First-principles data

Crystal & Space group & Case & Method & Remark & Result \\
\hline
fluorinated bixbyite In2O3(111), with 10.1 F per nm² & - & etch step *InF3 + *O + HF(g) + H2O(g) → *InF3-F + *O-H + H2O(g) (HF splitting its H-F bond over InF3 and O, with H2O as the proton's relay), at a site with one In that starts bonded to O at 2.09, O at 2.17, O at 2.29, F at 2.11, F at 2.16 and F at 2.24 Å, 1.78 nm² cell & HSE06-D3(BJ)//r2SCAN+rVV10 & a surface atom is also pulled from its site; one edge is a state of the slab's back; the surface has many forms, and lower ones may exist & computed E_LUMO − E_HOMO of the reacted thin slab (surface states counted, any gas product removed) 2.54 eV; slab HOMO energy vs. vacuum after reaction, with any gas-phase product removed -8.37 eV; slab LUMO energy vs. vacuum after reaction, with any gas-phase product removed -5.83 eV \\
one Se atom on free-standing pristine monolayer 1H-WS2 & - & - & HSE06-D3(BJ) on r2SCAN+rVV10 geometries & r2SCAN+rVV10 missed the one such barrier measured; bonds of the sheet break open; new bonds form within the sheet; the atom probably desorbs more easily than it passes; partly strain, at r2SCAN+rVV10's lattice constant & penetration barrier through the sheet from the landing site 7.28 eV \\
iron-doped wurtzite AlN (25% of cation sites) & - & no applied stress, one SQS realization with cell contents Al36Fe12N48 & r2SCAN+rVV10 & the gap is narrow, which makes responses unsure; an electronic state is unsure & mean basal-plane Born effective charge of Al (⊥ c) 2.66 e; mean Z*_33 of Al (3 ∥ c) 2.79 e; mean basal-plane Born effective charge of Fe (⊥ c) 2.32 e; mean Z*_33 of Fe (3 ∥ c) 2.63 e; mean basal-plane Born effective charge of N (⊥ c) -2.58 e; mean Z*_33 of N (3 ∥ c) -2.75 e \\
pseudomorphic Si0.5Ge0.5/Si(001) & - & Si atom (bonded to 2 Si at 2.36 to 2.48 Å and 1 Ge at 2.39 Å; 2.1 Å from the defect's centre; 6.3 Å into the Si0.5Ge0.5 from the interface) at a Si vacancy (charge 0; 7.7 Å into the Si0.5Ge0.5 from the interface) in a stack & hybrid DFT (HSE06) & one small model of the interface & IAO atomic charge of silicon in the electronic ground state 0.02 e \\
interstitial In near the interface of amorphous Al2O3 on amorphous InGa3Zn2O8 & - & 5.7 Å into the amorphous InGa3Zn2O8 from interface 2, bonded to 6 O at charge +3, bonded to 1 In + 3 O at charge +1 & DFT (r2SCAN) & one site in one model; shallow levels aren't counted & thermodynamically stable charge state for all Fermi levels in the gap of amorphous InGa3Zn2O8 3 e \\
Y-substituted polar orthorhombic HfO2 with Y on 6.25% of cation sites and 1.56% of the O sites vacant to compensate it & - & uniform cation-plane-crossing switching path through Pbcm (oxygen crosses), (001) film, ε_biax = +3%, one quasirandom Hf30Y2O63 cell & DFT-PBEsol & not checked against measurements & ferroelectric switching energy barrier 171.1 meV per formula unit; energy offset of the reversed-polarization state from the starting state, without dopant migration 4.2 meV per formula unit; half the switched polarization along c 72.5 μC cm⁻² \\
amorphous Ga-Zn-O with Ga:Zn = 1:5 & - & O atom (bonded to 4 Zn at 1.95 to 2.02 Å) (the lower in coupling of 2 such), defect-free quenched configuration #3 & r2SCAN with semicore states & such values missed their lab check; a learned potential made the glass & ¹⁷O quadrupole coupling C_Q (eQV_zz/h) 2.12 MHz \\
ZnS & No. 216 & stretched along [110], otherwise unconstrained & DFT (r2SCAN) & - & elastic strain energy per atom under a tensile strain of 15% 102.6 meV per atom; elastic strain energy per atom under a tensile strain of 17.5% 131.7 meV per atom; elastic strain energy per atom under a tensile strain of 20% 161.8 meV per atom; elastic strain energy per atom under a tensile strain of 22.5% 192.3 meV per atom; elastic strain energy per atom under a tensile strain of 25% 222.7 meV per atom; elastic strain energy per atom under a tensile strain of 27.5% 252.4 meV per atom \\
Al2Cu & No. 140 & Mn_Cu + O_i defect complex, θ structure, 96-site cell, d = 3.12 Å, 2 host atoms neighbouring both, O with 4 Al neighbours & PBEsol on rescaled r2SCAN geometries & not checked against measurements; the functionals find different magnetic states & pair binding energy (positive when binding is favorable) -0.074 eV \\
hydroxylated hexagonal La2O3(0001), with 10.0 OH per nm² & - & reaction OH* + N2H4 → NHNH2* + H2O (surface group's replacement), 1.20 nm² cell & HSE06-D3(BJ)//r2SCAN+rVV10 & not checked against measurements & adsorption energy prior to reaction, negative for binding -0.85 eV; net reaction energy including product desorption, from separated reactants to separated products 0.70 eV; reaction energy from separated reactants to separated products, best site found 0.51 eV; E(adsorbed products) − E(separated reactants), before desorption 0.18 eV; ΔE_des of the gaseous product 0.53 eV \\
inward diffusion of N at the ferromagnetic Ni(111) surface & - & 2.1 N atoms/nm², from its most stable site on the surface to that up to 2.15 Å deep & r2SCAN+rVV10 + harmonic transition-state theory on rescaled rev-vdW-DF2 geometries and vibrations & the same calculation in rev-vdW-DF2 missed its lab check & log₁₀[k(200 °C)/s⁻¹] -0.2; log₁₀[k(300 °C)/s⁻¹] 2.1; log₁₀[k(400 °C)/s⁻¹] 3.8 \\
gas-phase dissociation Co(CO)2(NO)(thf) → Co(CO)2(thf) + NO & - & thf: tetrahydrofuran & PBE0-D3(BJ)//ωB97X-D3(BJ) & not checked against measurements & BDE(0 K) 1.89 eV \\
one Ti adatom on freestanding perfect 1H-WSe2 monolayer with the in-plane lattice expanded by 2% biaxially & - & at the first-order saddle point of the penetration path & r2SCAN+rVV10 & - & distance from the sheet's mid-plane 1.75 Å; Ti Bader charge 1.38 e; Hirshfeld atomic spin moment, Ti 0.00 μB; M_tot 0.0 μB; r_min(Ti–Se) 2.33 Å; r_min(Ti–W) 2.43 Å \\
silicon nitride wet-etch step in which H2O cleaves the Si-N bond of the model cluster Si(OH)3-NHSi(NH2)3 in aqueous solution & - & associative mechanism, in pure water, 3 extra water molecules treated explicitly & ωB97M-V/SMD//B3LYP-D4 & this method missed its lab check & E_el(product complex) − E_el(separated reactants) -74.9 kJ mol⁻¹ \\
α-Al2O3 & No. 167 & interstitial molybdenum atom, charge +2, spin 1, about S6 symmetry, nucleus: O with 4 Al at 1.87 to 1.97 Å, 4.25 Å from the atom with the most spin, mean of 6 alike & r2SCAN on HSE06 geometries & - & oxygen-17 quadrupole coupling constant (QCC) 2.14 MHz; ∫(ρ↑ − ρ↓) dV over the atom's Voronoi cell 0.002 electrons \\
amorphous Ga-Zn-O with Ga:Zn = 5:1 & - & O atom (bonded to 3 Ga at 1.87 to 2.02 Å), defect-free quenched configuration #8 & r2SCAN with semicore states & such values missed their lab check; a learned potential made the glass & ¹⁷O quadrupole coupling C_Q (eQV_zz/h) 6.42 MHz \\